1. L10 PtV: r²SCAN energy of formation -0.6 eV per atom
2. Ni2FeNb in P4/mmm, tetragonal: PET-OMat-S (machine-learned potential) energy of formation -0.2 eV per atom